## hexagonal gallium mononitride, Hᵢ–Sc_{Ga} pair, defect charge of +1
DFT-r2SCAN results
remark: such values missed their lab check, which had only other elements
initial-state chemical shift of the Ga 2p binding energy with respect to the defect-free host, averaged over 3 atoms located 2.2 Å from the center of the defect: 0.81 eV
initial-state chemical shift of the Ga 2p binding energy with respect to the defect-free host, averaged over 3 atoms located 4.0 Å from the center of the defect: 0.40 eV